First-principles data

## rock-salt ScS (space group Fm-3m), at 4 GPa
PW91 results
electronic DOS in a window of about ±0.2 eV centered on the Fermi energy: 0.514 states/eV per atom
average Fermi velocity: 7.412 10⁵ m/s
direction-averaged Drude plasma frequency: 6.718 eV
product of resistivity and electron mean free path, averaged over directions: 8.531 10⁻¹⁶ Ω m²

## cubic BAs (space group F-43m)
GLLB-SC results
direction-averaged hole mass mh (harmonic mean): 0.232 m₀

## rutile SnO2, -0.8% biaxial strain parallel to (001)
HSE06@PBE results
calculated direct gap Eg,dir: 2.779 eV
experiment: unstrained SnO2 (rutile, P42/mnm): band gap 3.7 eV (0 K)

## ScAlN2 (space group P3m1), +0.8% biaxial strain in the (0001) plane
GGA-PBEsol results
volume per atom: 12.3 Å^3/atom